Calculated properties

Q: What does HSE06-D3(BJ) on r2SCAN+rVV10 geometries give for a ZrS2/CuInP2Se6 heterostructure (monolayer on polar monolayer) (√3×√3 on 1×1 cells, rotated by 30°, the polar layer strained to fit, the polar layer's dipole towards ZrS2, which lies on its side with the Cu) (remark: not checked against measurements)?
A: The electrostatic potential step (vacuum above minus below) is 0.293 V.